DFT results

## Mo (110), bare, reaction Ru(EtCp)(dmpd) → Ru(dmpd)* + EtCp* (Ru(EtCp)(dmpd) = (2,4-dimethylpentadienyl)(ethylcyclopentadienyl)ruthenium), 1.12 nm² supercell
optB88-vdW//r²SCAN+rVV10 results
remark: not checked against measurements
adsorbed-product state energy with respect to the isolated reactants: -3.85 eV

## Ce-substituted Pca2₁ HfO2, 6.25% of cation sites, film orientation (111), 0% biaxial strain, single quasi-random Hf30Ce2O64 supercell, lowest unconstrained path located for switching 32 formula units
r²SCAN+rVV10 results
remark: not checked against measurements
polarisation switching barrier: 55.7 meV per formula unit

## gas-phase ion-pair formation e⁻ + MoCl4(NEtMe) → MoCl3(NEtMe)⁺ + Cl⁻ + e⁻
B2GP-PLYP-D3(BJ)//ωB97X-D3(BJ) results
remark: not checked against measurements; spin-contaminated
thermochemical threshold E_th(0 K): 6.39 eV

## polar o-Hf0.5Zr0.5O2 co-doped with cation-site Y (6.25%) and anion-site F (3.12%), zero stress, one Hf15Zr15Y2O62F2 special quasirandom structure (SQS)
LDA results
remark: not checked against measurements
arithmetic mean of the Voigt and Reuss bulk moduli: 226 GPa
Hill shear modulus, G_H: 110 GPa

## an adlayer of acac on Si-terminated PtSi(011) (axes b < a < c), 1.58 nm² cell, acac: acetylacetonate
r²SCAN+rVV10//rev-vdW-DF2 results
remark: not checked against measurements; the program warned about an electronic state
adsorbate formation energy, averaged over all adsorbates at 2.5/nm², with respect to CH4(g), H2O(g) and H2(g): 3.72 eV

## amorphous In-Ga-Zn oxide (In:Ga:Zn = 1:2:1), O atom (bonded to 1 In, 1 Ga and 1 Zn; 3.72 Å from the defect) at an O vacancy (charge +2; the missing O was bonded to 1 In and 2 Ga; nearest metals In at 1.8 Å, Ga at 1.9 Å, Ga at 2.2 Å, Ga at 3.5 Å and Zn at 3.7 Å)
r²SCAN results
remark: not checked against measurements; a learned potential made the glass; includes a lasting rearrangement of the glass; without the cell's charged background, about 0.2 eV higher per unit of positive charge; with the core hole its sign may differ
initial-state O 1s core-level shift (CLS) from the mean O binding energy in the defect-free film: 0.04 eV
O 1s BE shift (initial state only, same atom, defective minus pristine): 0.11 eV

## Σ3 (111)[1-10] symmetric tilt grain boundary in rock-salt TiC
PBEsol + Landauer transport results
remark: the same calculation in r2SCAN missed its lab check on pure metals' clean boundaries
RA: 5.07 fΩ m²
mean electron reflectance: 62.6 %
area-normalized Landauer conductance: 0.1234 ×10¹⁵ S/m²

## dissociation of NH2OH into H⁺ and NH2O⁻ in aqueous solution, ligand, in any protonation state: hydroxylamine
r²SCAN-D4/SMD//B3LYP-D4 with 12 explicit outer waters results
remark: the method's mean absolute error on like measurements is 2.0 log units
dissociation constant (pKa, 25 °C): 8.4

## α-quartz SiO2(0001) with 9.7 F per nm², etch step (*O)2SiF2 + HCl(g) → (*O)SiClF2 + *OH (HCl breaking the Si-O back bond), 1.44 nm² cell
HSE06-D3(BJ)//r²SCAN+rVV10 with a ωB97M-V cluster correction results
remark: not checked against measurements
E_ads of the reactant (negative if bound): -0.20 eV
energy of the product state with respect to the non-interacting reactants: 0.62 eV

## SiH2(OH)-Si(SiH3)(GeH3)2(aq), before the bond indicated by the dash is attacked
ωB97M-V/SMD//B3LYP-D4 results
WBI of the Si–Si bond to the leaving group: 0.95
central Si atomic charge (IAO): 0.91 e
intrinsic atomic orbital (IAO) charge of the departing silicon: -0.16 e
highest occupied orbital eigenvalue ε_H: -9.358 eV
energy of the lowest unoccupied molecular orbital (which may be diffuse): 0.706 eV

## amorphous Si-O-C network in which 9% of the atoms are C and none are H (model stoichiometry Si42C10O64), one CO molecule, lowest-energy interstitial site of one cell, centre 3.15 Å from the nearest pristine host atom, shortest contact with the host C···O 2.96 Å, static configuration
r²SCAN+rVV10 results
remark: the glass is a bond-switching model; for the intact gas, which may also react with the glass
Bader charge q_mol of the molecule: 0.00 e
length of the intramolecular bond (r_intra): 1.136 Å
maximum atomic displacement of the glass: 0.02 Å
distortion energy of the glass matrix: 0.01 eV

## hydroxylated m-ZrO2(-111) slab carrying 4.5 bridging OH per nm², reaction O-[C4H12NSi]* + MoO2Cl2 → O-MoOCl2(O[C4H12NSi])* at a full inhibitor layer of bis(dimethylamino)dimethylsilane (bound by SiMe2(NMe2)2 + H* → SiC4H12N* + C2H7N; 2.3 per nm²), 1.33 nm² supercell
rev-vdW-DF2//r²SCAN+rVV10 results
remark: not checked against measurements; the reference layer relaxed to a lower form; the top may be a constrained point on the way into the layer
TS energy relative to separated reactants: 1.68 eV

## Si(001)-(2×1) with spectator H adatoms and a single C atom in the closest equivalent top-layer site without a direct bond to the reaction site, reaction Si2H6(g) → SiH3* + SiH3* (dissociative adsorption) at the two atoms of one dimer (bare Si and bare Si), 2.36 nm² surface cell
r²SCAN+rVV10 results
Si-Si distance at the transition state (a bond that the reaction forms, shorter of two): 2.81 Å
Si-Si distance at the transition state (a bond that the reaction forms, longer of two): 3.30 Å
d(Si–Si) at the TS (bond cleaved): 2.45 Å
lower-bound estimate of the transition structure's imaginary frequency: 128 cm⁻¹

## bare monoclinic WO3(001) substrate, ordered monolayer of the thiol C12H10S (R-SH → RS* + H*, R = biphenyl-4-yl, H* on a surface anion), 1.84 × 10¹⁴ molecules/cm², 1 per cell
rev-vdW-DF2 results
remark: this kind of calculation missed its lab check; such changes were mostly too negative; protons moved, so the layer isn't quite the equation's product
change in work function after coating, taken as the vacuum-level step with band bending neglected: -1.25 eV

## bare (0001)-oriented ruthenium surface, N atom (in C6H14NSi; bonded to 2 C and Si) of reacted SiH3(NiPr2) (split into C6H14NSi (on Ru) and 3 × H (on Ru)), at a coverage of 0.99/nm²
PBEsol ΔSCF on r²SCAN+rVV10 geometries results
remark: its lab check passed, but had no case like this; other products may be lower
Fermi-referenced N 1s XPS binding energy calibrated to a single measured peak: 397.94 eV

## Cl-passivated Si(100)-2×1 with each dimer atom bonded to one Cl, PCl3 adsorbed, 1.18 nm² supercell
ωB97M-V//r²SCAN+rVV10 results
remark: not checked against measurements
adsorption energy of the intact molecule, negative when bound: -0.34 eV

## a-InGaZnO (In:Ga:Zn = 2:1:1), In atom (neighbours O at 2.08, 2.08, 2.18, 2.18 and 2.55 Å; nearest metal Zn at 3.18 Å; 4.01 Å from the defect) at an O vacancy (charge +1; the missing O was bonded to 3 In and 1 Ga; nearest metals In at 1.9 Å, In at 2.0 Å, Ga at 2.4 Å, In at 2.8 Å and Zn at 3.3 Å)
r²SCAN results
remark: a learned potential made the glass; it may ionize in a larger cell; this form is never the stable one in HSE06
s-like net spin within the atom's PAW radius: 0.003 electrons
atomic p spin population (PAW sphere): 0.001 electrons
local d spin magnetization in the PAW sphere: 0.000 electrons

## amorphous InZnO_x (In/Zn = 1/3), Zn atom (neighbours O at 1.97, 1.98, 1.99 and 2.04 Å; H at 1.76 Å; nearest metal Zn at 2.77 Å; 1.76 Å from the defect) at interstitial H (charge 0; as H on metal; nearest metals Zn at 1.8 Å, Zn at 1.8 Å, Zn at 2.4 Å, Zn at 3.0 Å and Zn at 3.1 Å)
LAK on r²SCAN geometries results
remark: a learned potential made the glass; the structure isn't a minimum in HSE06; the isotropic part lacks core polarization; this form is never the stable one in HSE06
⁶⁷Zn Fermi contact coupling constant: -51.5 MHz
smallest-magnitude principal component of the zinc-67 hyperfine interaction: -34.4 MHz
principal ⁶⁷Zn HFCC (middle in magnitude): -52.0 MHz
largest-magnitude principal component of the zinc-67 hyperfine interaction: -68.2 MHz

## 180° ferroelectric domain wall lying in the (10-10) plane of wurtzite Al0.926Mg0.037Zr0.037N, zigzag inversion domain wall IDB*, one random distribution of the alloying elements, 216 sites in the model
r²SCAN+rVV10 results
cell length a (monodomain): 3.133 Å
unit-cell parameter c in the single-domain state: 4.995 Å

## beta-Si3N4, antisite Si on the N sublattice, charge state -1, C1 symmetry, close to Cs
PBEsol at r²SCAN's lattice results
interatomic distance d_Si–Si from the defect Si, averaged over 3 adjacent Si atoms: 2.175 Å

## 5-atom titanium cluster on the bare (001) face of β-Mo2N, no reaction with the surface
r²SCAN+rVV10 results
remark: this method missed its lab check; rests on an intact structure that is metastable against reacting with the surface; the slab's magnetism may be an artefact
energy of the heaped or upright form less the flat-lying form: 0.68 eV

## Mo substituting for Sc at the Σ5 (210)[001] symmetric tilt grain boundary in L12 Al3Sc, one solute atom per 1.12 nm²
PBEsol results
remark: not checked against measurements
min E_seg vs. substitutional solute in bulk Al3Sc (E_seg < 0: segregation favored): -0.39 eV

## Nb(110) with 3.3 Br per nm² on its terrace, etch step *NbBr2 + *Br → NbBr3(g) (the Nb is an adatom, and takes Br from the terrace), 1.23 nm² cell
RPBE//r²SCAN+rVV10 results
remark: not checked against measurements; the open-shell product is less sure
overall barrier including desorption (largest rise from any state to a later one): 3.56 eV

## amorphous Ta2O5 surface with an OH density of 4.7 nm⁻², reaction Mo(PhEt)2 → Mo(PhEt)* + PhEt (Mo(PhEt)2 = bis(ethylbenzene)molybdenum), 1.27 nm² supercell
rev-vdW-DF2//r²SCAN+rVV10 results
remark: not checked against measurements; one patch of a glass that a learned potential made; the slab has a lower form
E(separated products) − E(separated reactants): 0.21 eV

## substitutional Zn at the Al site 4.3 Å below the Al/Rh-terminated RhAl(110) surface
rev-vdW-DF2 results
Zn height above the topmost atoms of the clean surface: -4.32 Å
off-center displacement of Zn: 0.01 Å
minimum Zn–Rh interatomic distance: 2.58 Å
minimum Zn–Al interatomic distance: 2.97 Å
net Bader charge of Zn: 0.38 e
largest atomic displacement in the host lattice: 0.03 Å

## CoSi (cobalt silicide) (space group P2_13), isolated [111] wire in vacuum, 0.98 nm in diameter,, 54 atoms per unit cell, composition Co27Si27, T = 300 K, transport along the wire axis
PBEsol on rescaled r²SCAN geometries results
remark: not checked against measurements; partly reconstructed from the ideal cut; the k-mesh may miscount a channel
ballistic conductance at E − E_F = -0.2 eV: 1.95 G₀
ballistic conductance at E − E_F = -0.1 eV: 1.72 G₀
ballistic conductance at E − E_F = +0.1 eV: 1.19 G₀
ballistic conductance at E − E_F = +0.2 eV: 1.43 G₀

## InGaZnO4 with an amorphous structure, O atom (bonded to 3 In and 1 Ga; 2.62 Å from the defect) at an O vacancy (charge 0; the missing O was bonded to 2 In and 1 Zn; nearest metals Zn at 1.7 Å, In at 1.8 Å, In at 2.2 Å, Zn at 2.7 Å and Zn at 3.1 Å)
LAK on r²SCAN geometries results
remark: such values missed their lab check; a learned potential made the glass
¹⁷O quadrupolar coupling constant C_Q: -1.40 MHz

## gaseous Rh(CO)(SMe2), name: carbonyl(dimethyl sulfide)rhodium
ωB97M-V//ωB97X-D3(BJ) results
remark: not checked against measurements
adiabatic electron affinity: 0.62 eV

## zinc-blende AlAs, Li at an interstitial site, lowest-energy state along the hop path
r²SCAN results
remark: not checked against measurements
relaxation volume in charge state +1 with the Fermi level at the valence band maximum: 6.9 Å³
relaxation volume for q = +1, E_F at the CBM: 3.8 Å³

## amorphous Hf2Si2O5N2, reaction Si-O + HF → Si-F + H-O of one molecule with one Si-O bond, at one 1.63 Å bond picked as typical, with the attacked Si bonded to 1 O and 3 N, and the leaving O to 2 Si at an angle of 132° to the bond
PBE0-D3(BJ) on r²SCAN+rVV10 geometries results
remark: the same calculation in r2SCAN+rVV10 missed its lab check on reaction energies; a learned potential made the glass; the search is unsure in glasses with a metal; the molecule splits at another bond first; the attacked bond doesn't fully break
E(product) − E(empty glass) − E(free molecule): 0.26 eV

## the reaction SiClCH3* → SiCH3* + Cl* on Si-terminated Mo3Si(110)
harmonic transition-state theory on r²SCAN+rVV10//rev-vdW-DF2 results
remark: the same calculation in rev-vdW-DF2 missed its lab check on barriers
log10 of the rate constant of the forward reaction in s⁻¹ at 200 °C: 9.2
log10 of the rate constant of the forward reaction in s⁻¹ at 300 °C: 9.9
log10 of the rate constant of the forward reaction in s⁻¹ at 400 °C: 10.4
log10 of the reverse rate constant in s⁻¹ at 300 °C, per site at unit coverages: 8.9

## OH-terminated amorphous HfO2 (6.7 OH nm⁻²), C atom (bonded to 2 H and 2 C; one of 2 alike) of intact adsorbed BuNH2, at a coverage of 0.84/nm²
HSE06 ΔSCF on r²SCAN+rVV10 geometries results
remark: its lab check passed, but had no case like this; one small patch, and a learned potential made the glass
C 1s core ionization energy (relative to the vacuum level of the surface with no adsorbate, calibrated using one experimental peak): 289.68 eV